{"formula": "3C-SiC", "sg": "F-43m", "case": "Si-on-C antisite defect (SiC), 3C polytype, charge +1, spin 1/2, about Cs symmetry, nucleus: C with 4 Si at 1.85 to 1.91 Å, 3.15 Å from the atom with the most spin, mean of 2 alike", "xc": "DD-PBE0 on HSE06 geometries", "isotropic ¹³C hyperfine coupling constant [MHz]": 10.1, "axial component b of the carbon-13 hyperfine tensor (A∥ = a + 2b) [MHz]": 7.46, "Voronoi spin population of the atom [electrons]": 0.068}
{"formula": "cubic diamond (C)", "case": "Zr at a substitutional site (ZrC), charge +1, spin 1/2, about Cs symmetry, nucleus: C with 4 C at 1.51 to 1.54 Å, 3.61 Å from the atom with the most spin, mean of 2 alike", "xc": "DD-PBE0 on HSE06 geometries", "isotropic ¹³C hyperfine coupling constant [MHz]": 7.07, "axial component b of the carbon-13 hyperfine tensor (A∥ = a + 2b) [MHz]": 1.39, "Voronoi spin population of the atom [electrons]": 0.010}